formula & case & theory & remark & result \\
\hline
water interstitial (H2O or 2 OH) in a-InGaZnO$_{4}$ (low density, 5.53 g cm⁻³) & μ$_{e}$ at the CBM, H2O(g) reference & HSE06 (relaxed in HSE06) & a learned potential made the glass; not checked against measurements, and a related check on crystals missed; without dispersion & std. dev. of E$_{form}$ over void-side sites for two hydroxyls at q = 0 0.35 eV \\
one added water molecule, intact or split into two hydroxyls, in amorphous In-Zn oxide (In:Zn = 2:1) & μ$_{e}$ at the CBM, H2O(g) reference & HISS & a learned potential made the glass; not checked against measurements, and a related check on crystals missed; without dispersion & std. dev. of E$_{form}$ over void-side sites for two hydroxyls at q = 0 0.55 eV; spread (standard deviation) of the formation energy across near-void sites, charge state 0, as a whole molecule 0.34 eV \\